Calculated properties

InB2P3 in P3m1, trigonal / r²SCAN+D3(BJ) (remark: doubtful: it includes the strain energy of another functional's geometry) / formation enthalpy -0.1 eV/atom
CaHgCl2 in R-3m, rhombohedral / r2SCAN meta-GGA (remark: without LO-TO splitting) / highest optical phonon frequency at Γ 267 cm^-1